Compound & Space group & Case & Theory & Volume [Å³ per atom] \\
\hline
AgP3 & No. 122 & no spin & r2SCAN+rVV10 & 19.3 \\